{"formula": "rubidium fluoroborate (RbBF4)", "sg": "No. 62", "case": "mobile holes (h⁺)", "xc": "r2SCAN + SOC", "remark": "The holes are so heavy that they may hop rather than move in bands, which the calculation assumes", "Seebeck coefficient (1e+18 cm⁻³ doping, 300 K) [μV/K]": 894, "Seebeck coefficient (1e+19 cm⁻³ doping, 300 K) [μV/K]": 695, "Seebeck coefficient (1e+20 cm⁻³ doping, 300 K) [μV/K]": 497, "Seebeck coefficient (1e+21 cm⁻³ doping, 300 K) [μV/K]": 299}
{"formula": "GeSeS", "sg": "No. 14", "case": "electrons in the conduction band", "xc": "r2SCAN + SOC", "Seebeck coefficient (1e+18 cm⁻³ doping, 300 K) [μV/K]": -503, "Seebeck coefficient (1e+19 cm⁻³ doping, 300 K) [μV/K]": -307, "Seebeck coefficient (1e+20 cm⁻³ doping, 300 K) [μV/K]": -131, "Seebeck coefficient (1e+21 cm⁻³ doping, 300 K) [μV/K]": -39}